Computed values

| compound | space group | case | functional | remark | result |
|---|---|---|---|---|---|
| Hg2Zn2SeTe3 | P-4m2 | V substituting for Zn, 1 in 8 | DFT-r2SCAN | - | net spin moment of the cell 2.926 μB; largest spin moment on one atom 2.526 μB |
| La2Pt4SnSi3 | P-4m2 | neutral Pt_La center, supercell size: 30 atoms, reference: pure elements | DFT-PBEsol | - | formation energy 4.5 eV |
| NbP2(110) slab | C2/m | 6.0 Å slab | DFT-HSE06 | doubtful | work function 5.1 eV |
| Ti2Pt2InBi | I-42d | - | MACE-MPA-0+D3(BJ) (machine-learned potential) | - | elastic constant C44 44.19 GPa; Poisson's ratio (Hill average) 0.369; longitudinal speed of sound in a polycrystal 4.045 km/s; transverse speed of sound in a polycrystal 1.843 km/s; elastic Debye temperature 227.1 K |
| Zr2TaSnSe8 | Pm | - | r2SCAN+D3(BJ)-ATM | - | formation energy -1.1 eV per atom |
| MgHfZrZn(110) slab | P4mm | 4.4 Å slab | HISS+SOC | - | density of states within about 0.2 eV of the Fermi level 1.004 states/eV per atom |
| VNbO4 | P2/c | (001) surface, 7.5 Å film | DFT-r2SCAN | - | net magnetic moment 0.3 μB per atom |
| CaMgTi2O6 | Pmn2_1 | - | DFT-r2SCAN | - | hole mass (harmonic mean over directions) 0.883 m_e |
| Ta7VC8 | P-1 | B_C center (site 4 of 4), 1 in every 16 substituted | DFT-HSE06 | - | density of states within about 0.4 eV of the Fermi level 0.278 states/eV per atom |
| Ba2Y2Ge2O(100) slab | I4/mmm | 4.6 Å slab | DFT-HSE06 | - | ionization potential 1.9 eV |
| Sc2Sn3Bi | I4_1/amd | Ge_Sn center (next to 2 Bi, 6 Sc and 4 Sn), 1 in every 12 substituted | DFT (LDA) | doubtful: it includes the strain energy of another functional's geometry | substitution energy 0.1 eV |
| Ti4Nb4Zn(100) slab | I4/mmm | 4.7 Å slab | BEEF-vdW | - | work function 3.8 eV |
| Zr4GaC | P4/mcc | - | DFT-r2SCAN | - | formation energy -0.4 eV per atom |
| MgRh2Al | P4/mmm | In_Mg center, 1 in every 8 substituted | MS-B86bl | doubtful: it includes the strain energy of another functional's geometry | substitution energy -0.2 eV |
| Pt3In2Sb | Cmcm | (010) surface, 7.1 Å film | DFT-r2SCAN | - | mean distance to the nearest neighbour 2.669 Å; distance between the film's outermost nuclei 5.819 Å; shortest distance between two atoms 2.632 Å |
| IrNiSe4 | C2/m | sheet, 1 layer | HSEsol | - | work function 5.6 eV |